With r²SCAN+rVV10, we obtain for the reaction [I]* + HfCp(NMe2)3 → NMe2* + [I]Hf(C5H5)(NMe2)2 (HfCp(NMe2)3 = (cyclopentadienyl)tris(dimethylamido)hafnium) at a full inhibitor layer of iodoethane (bound by EtI → C2H5* + I*; 1.7 per nm²), less one molecule per cell, on a-HfO2 with a surface OH coverage of 6.7 per nm² (1.19 nm² cell) (remark: not checked against measurements; in the adsorbed product the ligand only bridges to the surface; one patch of a glass that a learned potential made) a reaction energy (from the separated reactants to the adsorbed products) of -0.26 eV.

With optB88-vdW//rev-vdW-DF2, we obtain for the reaction Ti(N(CH3)2)2(Cp)* → Ti(N(CH3)2)(Cp)* + N(CH3)2* on Al-terminated γ-TiAl(110) (remark: the same calculation in rev-vdW-DF2 missed its lab check; the program warned about an electronic state) an activation barrier from the adsorbed reactant of 0.59 eV.

With r²SCAN, we obtain for H(i)–H(i) in zinc blende GeSi (an ordered alloy, charge 0, C2v symmetry, local vibrational mode: the 2nd highest of 4, mainly a rattling of the whole H2 molecule) an isotope shift of the harmonic wavenumber (D in place of H at both of the defect's H) of -196.1 cm-1 and a harmonic H/D wavenumber ratio (D in place of H at both of the defect's H) of 1.390.

Calculations on gaseous SiMe(NH2)2 (name: diamido(methyl)silicon) with ωB97M-V//ωB97X-D3(BJ) (remark: not checked against measurements) yield a vertical ionization energy of 6.68 eV, an adiabatic ionization energy of 5.28 eV, a vertical electron affinity of 0.15 eV, an adiabatic electron affinity of 0.83 eV and an anion vertical detachment energy of 1.68 eV.

With rev-vdW-DF2//r²SCAN+rVV10, we obtain for CoCp2 adsorbed on hydroxylated hexagonal La2O3(0001), with 10.0 OH per nm² (coverage 0.83 per nm², intact) (remark: not checked against measurements; one of several forms of this termination; the surface is metastable, as it has a lower form) an adsorption energy (negative if bound) of -0.61 eV.

Calculations on Ce-substituted Pca2₁ Hf0.5Zr0.5O2, 6.25% of cation sites ((111) film at +3% biaxial strain, one quasi-random Hf15Zr15Ce2O64 cell, uniform polarization reversal with oxygen crossing the cation planes, through Pbcm) with r²SCAN (remark: the same calculation in r2SCAN+rVV10 missed its lab check; real films switch at far lower fields) yield an intrinsic coercive field from the path's steepest slope (forward) of 16.4 MV/cm and an intrinsic coercive field from the path's steepest slope (backward) of 16.7 MV/cm.

With ωB97M-V//ωB97X-D3(BJ), we obtain for the gas-phase reaction Ti(SiH3)Cl3⁻ → TiCl3 + SiH3⁻ (remark: not checked against measurements) a dissociation energy at 0 K of 2.98 eV.

With LDA, we obtain for monoclinic Hf0.75Zr0.25O2 (P21/c) (stress-free, one quasi-random Hf24Zr8O64 cell) (remark: not checked against measurements) an energy relative to the polar Pca21 phase of -46.8 meV per formula unit.

Calculations on an O atom (bonded to 2 In, 1 Ga and 1 Zn; 3.96 Å from the defect) at interstitial H (charge +1; as a hydroxyl; nearest metals Zn at 2.4 Å, Zn at 2.5 Å, In at 2.8 Å, Ga at 3.0 Å and In at 3.1 Å) in a-InGaZnO (In:Ga:Zn = 2:1:2) with r²SCAN (remark: such values missed their lab check; a learned potential made the glass) yield a quadrupole coupling C_Q of ¹⁷O of 1.33 MHz and a field-gradient asymmetry η of 0.51.

Calculations on cyclo[C(CHCH2)CHCHCHCH] on Ni-terminated δ-Ni2Si(100) (axes b < a < c) with RPBE//rev-vdW-DF2 (remark: the same calculation in rev-vdW-DF2 missed its lab check) yield a formation energy (against CH4(g) and H2(g)) of 8.31 eV.

Calculations on gaseous ZnC12H24N2S4 in the saturated vapor over solid Zn2(C6H12NS2)4 (C6H12NS2 has SMILES CCN(C(=S)[S-])C(C)C) (molecular crystal, space group P21/c, 2 formula units per primitive cell) with r²SCAN-D4//rev-vdW-DF2 (remark: the same calculation in rev-vdW-DF2 missed its lab check on differences between like compounds; melting and decomposition are ignored; this method overstates metal-organics' vapor pressures, on average over tenfold) yield a mole fraction (at the temperature where the vapor pressure is 1 Torr) of 1.

With HSE06, we obtain for wz-GaN:Zn,Ta with 16.7% Zn and 8.33% Ta as percentages of all cation sites (stress-free, one quasi-random Ga36Zn8Ta4N48 cell) (remark: the same calculation in r2SCAN+rVV10 missed its lab check) an optical permittivity perpendicular to c of 5.38 and an optical permittivity along c of 5.56.

Calculations on the reaction CH3CH* → CH3* + CH* on Al-terminated θ-CuAl2(001) with harmonic transition-state theory on rev-vdW-DF2 (remark: this method missed its lab check on barriers) yield a log10 of the forward rate constant in s⁻¹ (200 °C) of -3.3, a log10 of the forward rate constant in s⁻¹ (300 °C) of -0.4, a log10 of the forward rate constant in s⁻¹ (400 °C) of 1.7 and a log10 of the backward rate constant in s⁻¹ (300 °C, per site at unit coverages) of -2.8.

With r²SCAN + Boltzmann transport with a constant mean free path, we obtain for CuGe6Y2 [Amm2] (r2SCAN structure, axes b < a < c) (remark: not checked against measurements) a transverse orbital magnetoresistance Δρ/ρ (averaged over three axes, with field times mean free path at 100 T nm) of 3.1 %, a transverse orbital magnetoresistance Δρ/ρ (averaged over three axes, with field times mean free path at 1000 T nm) of 82 %, a longitudinal orbital magnetoresistance Δρ/ρ (averaged over three axes, with field times mean free path at 100 T nm) of 1.0 % and a longitudinal orbital magnetoresistance Δρ/ρ (averaged over three axes, with field times mean free path at 1000 T nm) of 16 %.

With HSE06, we obtain for Cu(Ca) in calcium fluoride (CaF2) [Fm-3m] (remark: this charge state isn't settled) a distance from the Cu atom to its nearest neighbour, F (charge +3) of 1.85 Å, a displacement of the Cu atom from the lattice site (charge +3) of 0.46 Å, a distance from the Cu atom to its nearest neighbour, F (charge +1) of 1.93 Å, a displacement of the Cu atom from the lattice site (charge +1) of 0.01 Å, a distance from the Cu atom to its nearest neighbour, F (charge 0) of 2.01 Å and a displacement of the Cu atom from the lattice site (charge 0) of 0.01 Å.

Calculations on a free-standing (010) slab of polar orthorhombic (Pca21) ZrO2 with 6 cation layers (polar axis c, with 1 HCl taken up on each face per 27 Å² cell) with r²SCAN+rVV10 (remark: not checked against measurements; sensitive to the arrangement of H; the k-mesh can miss a band edge) yield an electron affinity (from the bulk band edge, mean of both faces) of 3.90 eV.